Q: What does ωB97X-D3(BJ) give for the first-order saddle point on the gas-phase protolysis pathway from WH$_3$Cl$_3$ + H$_2$ to WH$_4$Cl$_2$ + HCl (reaction path with spin multiplicity 1)?
A: The length of the W-Cl bond being cleaved is 2.59 Å, the W–Cl Mayer BO (bond being broken) is 0.60, the d(H–H) of the breaking bond is 1.01 Å, the H-H Mayer bond order (breaking bond) is 0.34, the bond-forming W···H distance is 1.79 Å and the Mayer bond order of the incipient W···H bond is 0.58.

Q: What does ωB97X-D3(BJ) give for WCl$_5$ + PH$_3$ → W(PH$_2$)Cl$_4$ + HCl (gas-phase protonolysis)?
A: The length of the first reactant's tungsten–chlorine bond undergoing reaction is 2.30 Å, the W–Cl Mayer bond order in the first reactant (reacting bond) is 1.10, the first reactant's Hirshfeld charge on tungsten is 0.51 e, the internuclear distance of the reacting H–P bond in the second reactant is 1.42 Å and the Mayer bond index for the H-P bond that reacts in the second reactant is 0.98.

Q: What does ωB97X-D3(BJ) give for the association complex formed by WH(O)Cl$_3$ and BH$_3$ in the gas phase before they exchange ligands to yield WH$_2$(O)Cl$_2$ and BH$_2$Cl (in the singlet electronic state)?
A: The d(W–Cl) for the bond broken by the reaction is 2.26 Å, the Mayer bond order of the W–Cl bond broken in the reaction is 1.21, the d(B–H) for the bond broken by the reaction is 1.36 Å, the Mayer bond order of the B–H bond broken in the reaction is 0.43, the separation of the tungsten and hydrogen atoms between which the reaction forms a bond is 1.88 Å and the W-H MBO (bond formed on reaction) is 0.50.

Q: What does ωB97X-D3(BJ) give for an intermediate in the homogeneous gas-phase conversion of W(NH$_2$)$_3$Cl$_3$ and NH$_3$ into W(NH$_2$)$_4$Cl$_2$ and HCl via protolysis (spin singlet, having only the reactant's H-N and the product's W-N among the reacting bonds)?
A: The d(W–Cl) for the bond broken by the reaction is 3.89 Å, the Mayer bond order of the W–Cl bond broken in the reaction is 0.09, the d(H–N) for the bond broken by the reaction is 1.04 Å, the Mayer bond order of the H–N bond broken in the reaction is 0.87, the separation of the tungsten and nitrogen atoms between which the reaction forms a bond is 2.25 Å and the W-N MBO (bond formed on reaction) is 0.57.